Computed values

1. CuInGa4Se8 [P-42m]: r²SCAN rms displacement of In along one axis at 0 K 4.1 pm, rms displacement of In along one axis at 300 K 10.6 pm
2. Ca2NF [No. 227]: r²SCAN rms displacement of N along one axis at 0 K 5.8 pm, rms displacement of N along one axis at 300 K 8.6 pm, rms displacement of F along one axis at 0 K 7.9 pm, rms displacement of F along one axis at 300 K 14.9 pm, rms displacement of Ca along one axis at 0 K 4.8 pm, rms displacement of Ca along one axis at 300 K 8.6 pm
3. CaAl2As2O7 [No. 155]: r²SCAN rms displacement of As along one axis at 0 K 4.0 pm, rms displacement of As along one axis at 300 K 9.1 pm
4. LiAlMo2O8 [No. 2]: r²SCAN rms displacement of Mo along one axis at 0 K 3.5 pm, rms displacement of Mo along one axis at 300 K 8.4 pm
5. Al5P3Se3 [Pmm2]: r²SCAN rms displacement of Al along one axis at 0 K 5.2 pm, rms displacement of Al along one axis at 300 K 9.1 pm, rms displacement of P along one axis at 0 K 4.8 pm, rms displacement of P along one axis at 300 K 8.3 pm, rms displacement of Se along one axis at 0 K 4.4 pm, rms displacement of Se along one axis at 300 K 9.8 pm
6. wurtzite MgTe [No. 186]: r²SCAN rms displacement of Mg along one axis at 0 K 6.4 pm, rms displacement of Mg along one axis at 300 K 14.2 pm, rms displacement of Te along one axis at 0 K 4.4 pm, rms displacement of Te along one axis at 300 K 13.1 pm
7. ordered InAs0.75P0.25 [No. 215]: r²SCAN rms displacement of P along one axis at 0 K 5.0 pm, rms displacement of P along one axis at 300 K 9.8 pm, rms displacement of As along one axis at 0 K 4.2 pm, rms displacement of As along one axis at 300 K 10.0 pm, rms displacement of In along one axis at 0 K 4.1 pm, rms displacement of In along one axis at 300 K 10.8 pm
8. ilmenite-type MgGeO3 [No. 148]: r²SCAN rms displacement of O along one axis at 0 K 4.9 pm, rms displacement of O along one axis at 300 K 6.4 pm, rms displacement of Mg along one axis at 0 K 4.8 pm, rms displacement of Mg along one axis at 300 K 6.7 pm, rms displacement of Ge along one axis at 0 K 3.2 pm, rms displacement of Ge along one axis at 300 K 5.3 pm
9. ordered Sc0.5Al0.5N [No. 26]: r²SCAN rms displacement of N along one axis at 0 K 5.2 pm, rms displacement of N along one axis at 300 K 7.0 pm, rms displacement of Al along one axis at 0 K 4.4 pm, rms displacement of Al along one axis at 300 K 6.4 pm, rms displacement of Sc along one axis at 0 K 4.0 pm, rms displacement of Sc along one axis at 300 K 6.6 pm
10. RbNa2SmI6 [No. 146]: r²SCAN rms displacement of Sm along one axis at 0 K 4.4 pm, rms displacement of Sm along one axis at 300 K 16.7 pm
11. Cu3NbSe2S2 [No. 35]: r²SCAN rms displacement of S along one axis at 0 K 5.0 pm, rms displacement of S along one axis at 300 K 9.9 pm, rms displacement of Cu along one axis at 0 K 5.1 pm, rms displacement of Cu along one axis at 300 K 12.0 pm, rms displacement of Se along one axis at 0 K 4.3 pm, rms displacement of Se along one axis at 300 K 10.0 pm
12. wurtzite-derived Zn3MoN4: r²SCAN rms displacement of N along one axis at 0 K 5.2 pm, rms displacement of N along one axis at 300 K 7.3 pm, rms displacement of Zn along one axis at 0 K 4.2 pm, rms displacement of Zn along one axis at 300 K 7.8 pm, rms displacement of Mo along one axis at 0 K 3.1 pm, rms displacement of Mo along one axis at 300 K 5.6 pm